Computed values

BaSrB2F10 (space group Imm2) by evGW@r²SCAN -> calculated energy gap 12.08 eV
Ti4AuZnC2 (11-20) (space group P-6m2), thickness t = 4.5 Å by PET-OMAD-S (machine-learned potential) -> surface energy γ 2.31 J/m^2